DFT results

| Crystal | Symmetry | Case | Theory | Remark | Result |
|---|---|---|---|---|---|
| cleavage of the Si–Si bond in the Si cluster model Si(OH)3-SiH2OH by aqueous OH⁻ | - | 3 further explicit waters, etchant at 1 mol/L, associative path | ωB97M-V/C-PCM//B3LYP-D4 | this method missed its lab check | ΔG‡ at 25 °C (maximum rise in G from the reactants or any prior minimum) 42.5 kJ/mol; log10 k (Eyring, per bond, k in s⁻¹, 25 °C, 1 M etchant) 5.3 |
| TaN (tantalum nitride) | Fm-3m | O randomly substituted for N, 5.8 per 100 lattice sites, or 12% of the N sites | PBEsol | the perfect host distorts too; part may come from the host's own distortion; many defects may have changed form on relaxing; a cell changed shape, which a film might not allow; not fully relaxed | rms displacement u_rms of atoms from their lattice sites 0.32 angstrom; largest principal strain against the perfect crystal at equal volume (in any cell, uncertain by up to 2 points) 14.5 % |
| amorphous Al2O3 sandwiched between two W(110) electrodes | - | mean line of the regular O atoms 3 to 5.5 Å from the metal in the amorphous Al2O3 in a stack | LAK ΔSCF on r²SCAN geometries | one small model of the interface; the stack has a lower, rebuilt form; the oxide's binding energies are probably too high | O 1s binding energy relative to the Fermi level, calibrated to one measured line 531.98 eV |
| monoclinic hafnium oxide | - | Na substitutional on Hf (NaHf), net spin 1 μB at charge -2 and 0 μB at charge -3 | DD-r²SCAN | one charge is never the lowest (negative U); the carrier changes its orbital on the way; such barriers missed their lab check, and real ones can be far lower | classical electron capture barrier at charge -2 from the configuration coordinate diagram 1.27 eV; non-radiative electron-capture barrier by Marcus theory, starting from charge state -2 1.76 eV |